Simulation summary

Cd4PbSSe4 [R3m]
functional: DFT-PBEsol
cell volume per atom: 22.9 Å3/atom

SiGe [P4322]
functional: PET-OMat-S (machine-learned potential)
cell volume per atom: 21.9 Å3/atom